{"compound": "isolated Cu adatom on one Ni layer pseudomorphic with Ru(0001)", "method": "transition-state theory on r²SCAN+rVV10 with PBEsol's prefactor", "remark": "not checked against measurements; the added element's arrangement is assumed", "hop frequency per pathway in the easiest direction at 25 °C [s⁻¹]": 8.5e+10}
{"compound": "gas-phase electron-impact dissociative ionization HfH3(SH) + e⁻ → SH⁺ + HfH3 + 2e⁻", "method": "ωB97M-V//ωB97X-D3(BJ)", "remark": "not checked against measurements", "thermochemical onset at 0 K [eV]": 14.72}
{"compound": "α-Al2O3", "space_group": "R-3c", "system": "Ga on Al's site, charge -2, Ga relaxed off the site, no free-carrier scattering, 1e20 defects/cm³, averaged over directions", "method": "r²SCAN + T-matrix and Boltzmann transport", "remark": "this method missed its lab check on dopants that give free carriers; may not be converged in the phonon mesh", "lattice thermal conductivity at 300 K with defect scattering from the mass difference only [W/m·K]": 34.4}
{"compound": "interstitial H in a heterostructure of monoclinic HfO2(001) between Ti3AlC(001) electrodes", "system": "inside the monoclinic HfO2 film, 5.4 Å off the outer plane of electrode atoms at interface no. 1, 7.5×10¹³ defects per square centimeter", "method": "DFT-r2SCAN", "remark": "one site in one model; only one void was searched; not checked against measurements", "defect formation energy for electrons exchanged with the electrode Fermi level, with respect to H2 molecules [eV]": -0.09}
{"compound": "amorphous InGaZnO4 (cooled at 3 K/ps)", "system": "O atom (bonded to 1 In and 2 Ga at 1.80 to 2.25 Å), defect-free, quenched sample 2", "method": "LAK on r²SCAN geometries", "remark": "such values missed their lab check; a learned potential made the glass; the sign means little, as η is near 1", "¹⁷O quadrupole coupling constant (C_Q) [MHz]": 5.03}
{"compound": "m-hafnium(IV) oxide", "system": "Hf_i defect, total spin moment of 0 μB in the +4 charge state and 1 μB in the +3 charge state", "method": "DFT-r2SCAN", "ΔQ (+4/+3) [amu^½ Å]": 1.98, "maximum displacement of any atom between the q = +4 and q = +3 geometries [angstrom]": 0.09}
{"compound": "diamond cubic elemental silicon", "space_group": "Fd-3m", "system": "Se_Si–V_Si pair, total spin moment of 2 μB in the 0 charge state and 1 μB in the -1 charge state", "method": "HISS", "remark": "the spin is unsure; such values missed their lab check", "emission FWHM at 0 K for hole capture in charge state -1 [eV]": 0.16}
{"compound": "H-covered Si(001)-2×1", "system": "reaction GeH3SiH3(g) + H* → SiH3* + GeH4(g) (exchange with a surface group; the two bonds swap partners) at a surface Ge atom next to Ge, 2.36 nm² cell", "method": "transition-state theory on HSE06-D3(BJ)//r²SCAN+rVV10", "remark": "not checked against measurements", "base-10 log of the elementary-step rate constant, in s⁻¹, from the adsorbed initial state at 800 °C": 3.0, "base-10 log of the elementary-step rate constant, in s⁻¹, from the adsorbed initial state at 1000 °C": 4.7}
{"compound": "amorphous SiO2 with 4.1×10¹⁴ OH/cm²", "system": "trimethylaluminium adsorbed on a full inhibitor layer of (dimethylamino)trimethylsilane (bound by SiMe3(NMe2) + H* → SiC3H9* + C2H7N; 2.8 per nm²), 1.45 nm² supercell", "method": "ωB97M-V//r²SCAN+rVV10", "remark": "not checked against measurements; one patch of a glass that a learned potential made; the slab has a lower form", "adsorption energy for molecular (undissociated) adsorption, negative if favorable [eV]": -0.62}
{"compound": "adsorbed H2O2 on β-Ga2O3(010) after fluorination to 2.9 terminal plus 8.7 bridging F per nm²", "system": "non-dissociative adsorption, θ = 0.73 nm⁻²", "method": "r²SCAN+rVV10", "remark": "not checked against measurements; the surface is metastable, as it has a lower form; a bond of the surface opens", "adsorption energy, negative when adsorption is favourable [eV]": -1.61}
{"compound": "bare Mo(110) slab", "system": "C atom (in C2H4; bonded to 2 H and C, and to 2 Mo of the surface) of the adsorbed product of the step Et* → CH2=CH2* + H* (earlier: Et is adsorbed alone), adsorption density 0.89 nm⁻²", "method": "r²SCAN ΔSCF on r²SCAN+rVV10 geometries", "remark": "the product may have lower forms", "C 1s XPS peak position on a Fermi-referenced binding-energy scale calibrated with one measured line [eV]": 283.97}
{"compound": "gas-phase dissociative ionization e⁻ + BF3(OMe2) → BF3⁺ + Me2O + 2 e⁻", "method": "r²SCAN-D4//ωB97X-D3(BJ)", "remark": "not checked against measurements", "thermochemical onset at 0 K [eV]": 15.41}